DFT results

## ordered GaP0.375As0.625 [Cm], nitrogen dopant on a phosphorus site (site 3 of 3), on 1 of 6 sublattice sites
DFT-r2SCAN results
substitution energy: 1.44 eV

## TaW3S2Se6 [P3m1], As substituting for S (site 2 of 2), 1 in 6
DFT (LDA) results
remark: doubtful: it includes the strain energy of another functional's geometry
substitution energy: 2.32 eV